First-principles data

Compound; Symmetry; System; Functional; Result
RbAsS2; Cc; (010) plane strained biaxially by -1%; r²SCAN; "softest optical mode frequency at q = 0 (negative if unstable) 30.37 cm⁻¹; mean electronic dielectric constant ε∞ 3.969; mean long-wavelength refractive index 1.992"
Zr2Fe2Al; Immm; uniaxially strained by +3% along [100], zero transverse strain; HSE; softest optical mode frequency at q = 0 (negative if unstable) 136.8 cm⁻¹